DFT-PBEsol predicts that a neutral He interstitial in trigonal PuRhGa (P31m) (27-atom supercell) (remark: not the ground state) has a largest shift of a host atom of 0.327 Å.